{"compound": "SrCu2O3 (strontium copper oxide)", "space_group": "#65", "method": "DFT-PBE", "mean density of states in a window of roughly ±0.2 eV centred on EF [states/eV per atom]": 0.311}
{"compound": "Mn3FeSi4 (manganese iron silicide)", "space_group": "#146", "system": "+3% shear strain between [0001] and [11-20]", "method": "revPBE", "mean density of states in a window of roughly ±0.2 eV centred on EF [states/eV per atom]": 1.107, "E_strain [meV per atom]": 3.965, "τ [GPa]": 3.693}
{"compound": "intermetallic Ru3Pt2Ni3", "space_group": "#99", "system": "on the lattice of Fe3Pt2Ni3", "method": "rev-vdW-DF2", "mean density of states in a window of roughly ±0.2 eV centred on EF [states/eV per atom]": 1.222}
{"compound": "CaCu5-type SrCu5", "space_group": "P6/mmm", "method": "DFT (LDA)", "mean density of states in a window of roughly ±0.2 eV centred on EF [states/eV per atom]": 0.489}
{"compound": "Hf2TaSe6 (hafnium tantalum selenide)", "system": "two-dimensional crystal, +0.8% biaxial strain in its plane", "method": "DFT-PBE", "mean density of states in a window of roughly ±0.2 eV centred on EF [states/eV per atom]": 0.339, "E_strain [meV per atom]": 1.091, "avg. in-plane σ2D (tension > 0) [N/m]": 0.670}
{"compound": "IrCo2NiSi4 (iridium cobalt nickel silicide)", "space_group": "#6", "method": "DFT-PBE", "mean density of states in a window of roughly ±0.2 eV centred on EF [states/eV per atom]": 0.410}
{"compound": "BaSrNb2O6 (barium strontium niobium oxide)", "space_group": "#123", "system": "at 5 GPa", "method": "DFT-PBEsol", "mean density of states in a window of roughly ±0.2 eV centred on EF [states/eV per atom]": 0.242}
{"compound": "intermetallic Cu2NiSn", "space_group": "#216", "method": "WC", "mean density of states in a window of roughly ±0.2 eV centred on EF [states/eV per atom]": 0.370, "mean carrier speed at the Fermi energy [10⁵ m/s]": 8.718}
{"compound": "RuPbS4", "space_group": "Cmmm", "system": "at 2.5 GPa", "method": "r2SCAN+rVV10", "mean density of states in a window of roughly ±0.2 eV centred on EF [states/eV per atom]": 0.809}
{"compound": "intermetallic MnCoNi", "space_group": "#156", "system": "+1.5% biaxial strain in the (0001) plane", "method": "DFT (LDA)", "mean density of states in a window of roughly ±0.2 eV centred on EF [states/eV per atom]": 1.747, "mean carrier speed at the Fermi energy [10⁵ m/s]": 2.417, "max. atomic spin moment ms [μB]": 0.000}
{"compound": "NbP (niobium phosphide)", "space_group": "#225", "method": "DFT (LDA)", "mean density of states in a window of roughly ±0.2 eV centred on EF [states/eV per atom]": 0.725, "mean carrier speed at the Fermi energy [10⁵ m/s]": 6.823}
{"compound": "Sn2Si3Ge5", "space_group": "#160", "system": "-4.5% uniaxial strain along [1-100]", "method": "DFT-r2SCAN", "mean density of states in a window of roughly ±0.2 eV centred on EF [states/eV per atom]": 0.071}
{"compound": "Cd2SeTe", "space_group": "#123", "system": "on the lattice of Sn2SeTe", "method": "DFT-r2SCAN", "mean density of states in a window of roughly ±0.2 eV centred on EF [states/eV per atom]": 0.396, "mean carrier speed at the Fermi energy [10⁵ m/s]": 3.297}
{"compound": "CrNiTe2 (chromium nickel telluride)", "space_group": "#164", "system": "-1.5% uniaxial strain along [11-20]", "method": "DFT-PBE", "mean density of states in a window of roughly ±0.2 eV centred on EF [states/eV per atom]": 0.616, "mean carrier speed at the Fermi energy [10⁵ m/s]": 3.949, "spin polarization around the Fermi energy [%]": 36.64, "max. atomic spin moment ms [μB]": 2.639, "E_strain [meV per atom]": 0.782, "tension-positive uniaxial stress [GPa]": -0.989}
{"compound": "T′-La2CuO4", "space_group": "I4/mmm", "method": "DFT-PBE", "remark": "doubtful", "mean density of states in a window of roughly ±0.2 eV centred on EF [states/eV per atom]": 0.124}
{"compound": "VNb2CN2", "space_group": "#156", "method": "AM05", "mean density of states in a window of roughly ±0.2 eV centred on EF [states/eV per atom]": 0.551}
{"compound": "Sn2AsI", "space_group": "R-3m", "system": "at 6 GPa", "method": "TPSS", "mean density of states in a window of roughly ±0.2 eV centred on EF [states/eV per atom]": 0.163, "mean carrier speed at the Fermi energy [10⁵ m/s]": 6.335}
{"compound": "LiNbBr3 (lithium niobium bromide)", "space_group": "#194", "method": "DFT-r2SCAN", "remark": "doubtful", "mean density of states in a window of roughly ±0.2 eV centred on EF [states/eV per atom]": 0.407}
{"compound": "Nb2Cr2CN", "space_group": "#99", "system": "-2.25% biaxial strain in the (001) plane", "method": "LDA (VWN)", "mean density of states in a window of roughly ±0.2 eV centred on EF [states/eV per atom]": 0.346}
{"compound": "Pb2GeSi5", "space_group": "Cm", "method": "DFT-PBEsol", "remark": "doubtful", "mean density of states in a window of roughly ±0.2 eV centred on EF [states/eV per atom]": 0.108}
{"compound": "BeAl2CSi", "space_group": "#156", "system": "at 3 GPa", "method": "DFT-r2SCAN", "mean density of states in a window of roughly ±0.2 eV centred on EF [states/eV per atom]": 0.081}
{"compound": "MoPt2-type VNi2", "method": "DFT (LDA)", "mean density of states in a window of roughly ±0.2 eV centred on EF [states/eV per atom]": 0.817, "mean carrier speed at the Fermi energy [10⁵ m/s]": 3.664}
{"compound": "PbGe (lead germanide)", "space_group": "#194", "method": "DFT-r2SCAN", "mean density of states in a window of roughly ±0.2 eV centred on EF [states/eV per atom]": 0.555, "mean carrier speed at the Fermi energy [10⁵ m/s]": 10.25, "relative energy vs. the I-4m2 polymorph [meV per atom]": 13.27}
{"compound": "Zr5Al2C3 (zirconium aluminum carbide)", "space_group": "#166", "system": "-2.4% uniaxial strain along [0001]", "method": "DFT-PBE", "mean density of states in a window of roughly ±0.2 eV centred on EF [states/eV per atom]": 0.279}